r2SCAN predicts that the rhombohedral GeTe (11-20) surface (6.3 Å slab) has an electron affinity of 4.33 eV. In experiments on GeTe (R3m), the electron affinity is 4.2 eV (2e+20 carriers per cm³, from Al-Al2O3-GeTe junction, tunnelling).